Simulation summary

La3ZrSb5 in P63/mcm, r2SCAN structure
functional: LAK + Boltzmann transport with a constant mean free path
remark: the same calculation in r2SCAN missed its lab check; without dispersion, so weakly bound layers or chains may lie too far apart; may not be converged; so anisotropic that a polycrystal's value can lie far from the mean
ordinary low-field Hall coefficient RH for B ∥ a at 295 K (negative for electrons): 12.1 ×10⁻¹⁰ m³/C
RH (ordinary, B → 0, B ∥ c, T = 295 K, negative if electron-like): -2.79 ×10⁻¹⁰ m³/C
orientation-averaged normal Hall coefficient at 295 K (low field, negative for n-type conduction): 7.14 ×10⁻¹⁰ m³/C

ruthenium boride Ru2B3 in P63/mmc, No. 194, r2SCAN lattice parameters and atomic positions
functional: PBEsol + Boltzmann transport with a constant relaxation time
remark: the same calculation in r2SCAN missed its lab check on Hall coefficients for a constant mean free path; a component's sign depends on the scattering that is assumed
ordinary low-field Hall coefficient RH for B ∥ a at 295 K (negative for electrons): 3.51 ×10⁻¹⁰ m³/C
RH (ordinary, B → 0, B ∥ c, T = 295 K, negative if electron-like): 0.532 ×10⁻¹⁰ m³/C
orientation-averaged normal Hall coefficient at 295 K (low field, negative for n-type conduction): 2.52 ×10⁻¹⁰ m³/C

intermetallic Zr5CdPb3 in P63/mcm, No. 193, r2SCAN lattice parameters and atomic positions
functional: r2SCAN + Boltzmann transport with a constant mean free path
remark: this method missed its lab check; so anisotropic that a polycrystal's value can lie far from the mean
ordinary low-field Hall coefficient RH for B ∥ a at 295 K (negative for electrons): -5.07 ×10⁻¹⁰ m³/C
RH (ordinary, B → 0, B ∥ c, T = 295 K, negative if electron-like): 16.1 ×10⁻¹⁰ m³/C
orientation-averaged normal Hall coefficient at 295 K (low field, negative for n-type conduction): 1.98 ×10⁻¹⁰ m³/C

AlB2-type VB2 in P6/mmm, r2SCAN structure
functional: HSE06 + Boltzmann transport with a constant mean free path
remark: the same calculation in r2SCAN missed its lab check
ordinary low-field Hall coefficient RH for B ∥ a at 295 K (negative for electrons): 0.096 ×10⁻¹⁰ m³/C
RH (ordinary, B → 0, B ∥ c, T = 295 K, negative if electron-like): -0.008 ×10⁻¹⁰ m³/C
orientation-averaged normal Hall coefficient at 295 K (low field, negative for n-type conduction): 0.061 ×10⁻¹⁰ m³/C

CsCl-type LiAg in Pm-3m
functional: PBEsol + Boltzmann transport with electron-phonon scattering
remark: the same calculation in r2SCAN missed its lab check on Hall coefficients for a constant mean free path
weak-field ordinary Hall coefficient at 295 K: -0.639 ×10⁻¹⁰ m³/C
phonon-limited Hall mobility μH at 295 K: 8.9 cm²/Vs

tantalum rhodium silicide TaRhSi in Pnma, No. 62, structure optimized with r2SCAN, axes chosen so that c > a > b
functional: LAK + Boltzmann transport with a constant relaxation time
remark: the same calculation in r2SCAN missed its lab check on Hall coefficients for a constant mean free path; the mean Hall coefficient's sign depends on the scattering that is assumed
ordinary low-field Hall coefficient RH for B ∥ a at 295 K (negative for electrons): -9.85 ×10⁻¹⁰ m³/C
ordinary Hall coefficient R0 at 295 K in a weak field parallel to b (negative for electron-like carriers): 2.89 ×10⁻¹⁰ m³/C
RH (ordinary, B → 0, B ∥ c, T = 295 K, negative if electron-like): -27.9 ×10⁻¹⁰ m³/C
orientation-averaged normal Hall coefficient at 295 K (low field, negative for n-type conduction): -11.6 ×10⁻¹⁰ m³/C

intermetallic BaSn in Cmcm, No. 63, r2SCAN-optimized geometry with lattice parameters c < a < b
functional: HSE06 + Boltzmann transport with a constant mean free path
remark: the same calculation in r2SCAN missed its lab check; the mean Hall coefficient's sign depends on the scattering that is assumed; so anisotropic that a polycrystal's value can lie far from the mean
ordinary low-field Hall coefficient RH for B ∥ a at 295 K (negative for electrons): -60.0 ×10⁻¹⁰ m³/C
ordinary Hall coefficient R0 at 295 K in a weak field parallel to b (negative for electron-like carriers): 39.7 ×10⁻¹⁰ m³/C
RH (ordinary, B → 0, B ∥ c, T = 295 K, negative if electron-like): -58.0 ×10⁻¹⁰ m³/C
orientation-averaged normal Hall coefficient at 295 K (low field, negative for n-type conduction): -26.1 ×10⁻¹⁰ m³/C

intermetallic Zr5AlPb3 in P63/mcm, No. 193, r2SCAN lattice parameters and atomic positions
functional: HSE06 + Boltzmann transport with a constant relaxation time
remark: the same calculation in r2SCAN missed its lab check on Hall coefficients for a constant mean free path; the mean Hall coefficient's sign depends on the scattering that is assumed; so anisotropic that a polycrystal's value can lie far from the mean
ordinary low-field Hall coefficient RH for B ∥ a at 295 K (negative for electrons): -1.20 ×10⁻¹⁰ m³/C
RH (ordinary, B → 0, B ∥ c, T = 295 K, negative if electron-like): 0.014 ×10⁻¹⁰ m³/C
orientation-averaged normal Hall coefficient at 295 K (low field, negative for n-type conduction): -0.798 ×10⁻¹⁰ m³/C

hafnium beryllium silicide HfBeSi in P63/mmc, No. 194, r2SCAN lattice parameters and atomic positions
functional: r2SCAN + Boltzmann transport with a constant mean free path
remark: this method missed its lab check; a component's sign depends on the scattering that is assumed; the bands' parts of the mean Hall coefficient nearly cancel, so unequal scattering could change even its sign
ordinary low-field Hall coefficient RH for B ∥ a at 295 K (negative for electrons): 1.34 ×10⁻¹⁰ m³/C
RH (ordinary, B → 0, B ∥ c, T = 295 K, negative if electron-like): -16.9 ×10⁻¹⁰ m³/C
orientation-averaged normal Hall coefficient at 295 K (low field, negative for n-type conduction): -4.75 ×10⁻¹⁰ m³/C

scandium rhodium germanide ScRhGe in P-62m, No. 189, r2SCAN lattice parameters and atomic positions
functional: PBEsol + Boltzmann transport with a constant relaxation time
remark: the same calculation in r2SCAN missed its lab check on Hall coefficients for a constant mean free path; the mean Hall coefficient's sign depends on the scattering that is assumed; so anisotropic that a polycrystal's value can lie far from the mean
ordinary low-field Hall coefficient RH for B ∥ a at 295 K (negative for electrons): 3.61 ×10⁻¹⁰ m³/C
RH (ordinary, B → 0, B ∥ c, T = 295 K, negative if electron-like): -12.3 ×10⁻¹⁰ m³/C
orientation-averaged normal Hall coefficient at 295 K (low field, negative for n-type conduction): -1.71 ×10⁻¹⁰ m³/C

intermetallic Ba2Bi3 in Immm, No. 71, r2SCAN-relaxed structure, a < b < c
functional: r2SCAN + Boltzmann transport with a constant mean free path
remark: this method missed its lab check; without dispersion, so weakly bound layers or chains may lie too far apart; a component's sign depends on the scattering that is assumed; so anisotropic that a polycrystal's value can lie far from the mean
ordinary low-field Hall coefficient RH for B ∥ a at 295 K (negative for electrons): 4.36 ×10⁻¹⁰ m³/C
ordinary Hall coefficient R0 at 295 K in a weak field parallel to b (negative for electron-like carriers): 30.8 ×10⁻¹⁰ m³/C
RH (ordinary, B → 0, B ∥ c, T = 295 K, negative if electron-like): 7.40 ×10⁻¹⁰ m³/C
orientation-averaged normal Hall coefficient at 295 K (low field, negative for n-type conduction): 14.2 ×10⁻¹⁰ m³/C

rhodium indium sulfide Rh3In2S2 in R-3m, No. 166, r2SCAN lattice parameters and atomic positions
functional: LAK + Boltzmann transport with a constant relaxation time
remark: the same calculation in r2SCAN missed its lab check on Hall coefficients for a constant mean free path
ordinary low-field Hall coefficient RH for B ∥ a at 295 K (negative for electrons): 6.59 ×10⁻¹⁰ m³/C
RH (ordinary, B → 0, B ∥ c, T = 295 K, negative if electron-like): 8.87 ×10⁻¹⁰ m³/C
orientation-averaged normal Hall coefficient at 295 K (low field, negative for n-type conduction): 7.35 ×10⁻¹⁰ m³/C